- ordered In₀.₅Al₀.₅P (space group P-4m2), In-site Pt: r2SCAN (remark: this charge state isn't settled) distance from the Pt atom to its nearest neighbour, P (charge -1) 2.38 Å, displacement of the Pt atom from the lattice site (charge -1) 0.02 Å